Task: estimate the DFT-r2SCAN result for the dilute limit of Sr doping in NiPdSi<sub>2</sub> (space group P2<sub>1</sub>/m, no. 11) (remark: it replaces Si).
Answer: E<sub>sol</sub> at the solubility limit 3.52 eV and volume change 17.2 Å³ per solute atom

Q: What does DFT-r2SCAN give for the dilute limit of Mn doping in Fe<sub>2</sub>W (space group P6<sub>3</sub>/mmc, no. 194) (remark: it replaces W)?
A: The E<sub>sol</sub> at the solubility limit is -0.16 eV, the volume change is -1.0 Å³ per solute atom and the impurity magnetic moment is 3.6 Bohr magnetons.

Task: estimate the DFT-r2SCAN result for the dilute limit of Y doping in InMg<sub>2</sub>Sc<sub>3</sub> (space group P-3m1, no. 164) (remark: it replaces Sc).
Answer: E<sub>sol</sub> at the solubility limit 0.23 eV and volume change 8.7 Å³ per solute atom

Q: What does DFT-r2SCAN give for the dilute limit of As doping in CGeV<sub>3</sub> (space group Cmcm, no. 63) (remark: it replaces Ge)?
A: The E<sub>sol</sub> at the solubility limit is 0.11 eV and the volume change is -0.1 Å³ per solute atom.

Task: estimate the DFT-r2SCAN result for the dilute limit of Cu doping in Al<sub>9</sub>Co<sub>2</sub>Sr (space group P6/mmm, no. 191) (remark: it replaces Co).
Answer: E<sub>sol</sub> at the solubility limit 0.29 eV and volume change 3.9 Å³ per solute atom

Task: estimate the DFT-r2SCAN result for a dilute B-for-C substitution in orthorhombic CMo<sub>2</sub>.
Answer: E<sub>sol</sub> at the solubility limit 0.52 eV and volume change 1.6 Å³ per solute atom

Task: estimate the DFT-r2SCAN result for the dilute limit of Pt doping in Si<sub>3</sub>W<sub>5</sub> (space group I4/mcm, no. 140) (remark: it replaces Si).
Answer: E<sub>sol</sub> at the solubility limit 0.66 eV and volume change 6.6 Å³ per solute atom

Q: What does DFT-r2SCAN give for a dilute Ga solute in Y5Ge3 (space group P63/mcm) (remark: it replaces Ge)?
A: The E<sub>sol</sub> at the solubility limit is -0.02 eV and the volume change is 2.9 Å³ per solute atom.

Task: estimate the DFT-r2SCAN result for the dilute limit of Si doping in C<sub>4</sub>Hf<sub>5</sub>N (space group Immm, no. 71) (remark: it replaces C).
Answer: E<sub>sol</sub> at the solubility limit 3.17 eV and volume change 11.7 Å³ per solute atom

Task: estimate the DFT-r2SCAN result for the dilute limit of Pt doping in Al<sub>3</sub>Ti (space group I4/mmm, no. 139) (remark: it replaces Al).
Answer: E<sub>sol</sub> at the solubility limit 0.44 eV and volume change -0.5 Å³ per solute atom

Q: What does r²SCAN+rVV10 give for the dilute limit of Al doping in AsIn<sub>2</sub>Sb (space group P-4m2, no. 115) (remark: it replaces In)?
A: The E<sub>sol</sub> at the solubility limit is 0.30 eV and the volume change is -12.4 Å³ per solute atom.

Q: What does DFT-r2SCAN give for a dilute B-for-Ge substitution in GePdSc (space group P-62m, no. 189)?
A: The E<sub>sol</sub> at the solubility limit is 1.16 eV and the volume change is -10.0 Å³ per solute atom.

Task: estimate the DFT-r2SCAN result for a dilute Fe solute in YNi2Al3 (space group P6/mmm) (remark: it replaces Al).
Answer: E<sub>sol</sub> at the solubility limit 0.28 eV, volume change -1.8 Å³ per solute atom and impurity magnetic moment 2.9 Bohr magnetons

Task: estimate the DFT-r2SCAN result for the dilute limit of P doping in epsilon-FeSi (remark: it replaces Si).
Answer: E<sub>sol</sub> at the solubility limit 0.43 eV and volume change -1.0 Å³ per solute atom

Task: estimate the DFT-r2SCAN result for the dilute limit of Ir doping in Ge<sub>2</sub>LaRh<sub>2</sub> (space group I4/mmm, no. 139) (remark: it replaces Rh).
Answer: E<sub>sol</sub> at the solubility limit 0.00 eV and volume change 0.0 Å³ per solute atom

Task: estimate the DFT-r2SCAN result for the dilute limit of V doping in NiScSn (space group P-62m, no. 189) (remark: it replaces Sc).
Answer: E<sub>sol</sub> at the solubility limit 0.76 eV, volume change -5.3 Å³ per solute atom and impurity magnetic moment 2.0 Bohr magnetons